Calculated properties

formula & symmetry & system & theory & D(E) averaged from about 0.4 eV below to about 0.4 eV above EF [states/eV per atom] & near-EF spin polarization [%] & maximum atom-resolved spin moment [μB] \\
\hline
MnFePdNi & Cm & neutral v_Pd defect, cell size N_atoms = 32 & GGA-PBEsol & 1.393 & -5.19 & 2.267 \\